Computed values

[optB86b-vdW] BaTe2S (Cmcm): ρ = 5.47 g/cc, signed distance to the hull of all other phases (positive above) = 138 meV atom⁻¹, total DOS at the Fermi energy = 0.83 per eV per atom
[DFT-PBE] UHfTc2 (Fm-3m): ρ = 13.85 g/cc, signed distance to the hull of all other phases (positive above) = 87 meV atom⁻¹, E_coh per atom = 6.80 eV atom⁻¹, total DOS at the Fermi energy = 2.36 per eV per atom
[DFT-PBE] Sc3Ir5Ga2 (R-3m): ρ = 13.13 g/cc, signed distance to the hull of all other phases (positive above) = 9 meV atom⁻¹, E_coh per atom = 6.25 eV atom⁻¹, total DOS at the Fermi energy = 0.08 per eV per atom
[optB86b-vdW] PtTeI8 (P2): ρ = 5.91 g/cc, signed distance to the hull of all other phases (positive above) = 5 meV atom⁻¹